C$_{11}$H$_{20}$N$_2$Se$_3$ (P1)
functional: r2SCAN+D3(BJ)
remark: doubtful: it includes the strain energy of another functional's geometry
ΔE$_f$: -0.1 eV per atom